| Compound | System | Functional | Remark | Adsorption energy of the pre-reaction complex (negative if exothermic) [eV] | Product energy minus the sum of the isolated reactant energies [eV] | Reaction energy ΔE at the best site identified (product minus isolated reactants) [eV] |
|---|---|---|---|---|---|---|
| Ge(110) surface with each topmost Ge atom bonded to one H atom | etch step (*Ge)(*GeH)2GeBr + HF(g) → (*Ge)(*GeH)GeBrF + *GeH2 (HF breaking the Ge-Ge chain bond), computational cell spanning 1.36 nm² in the surface plane | rev-vdW-DF2//r²SCAN+rVV10 | not checked against measurements | -0.27 | 1.05 | 0.93 |